ilmenite LN, (0001) facet, 4.6 Å thick
functional: vdW-DF
electron affinity: 2.6 eV
experimental value: LiNbO3 (R3c): electron affinity = 1.5 eV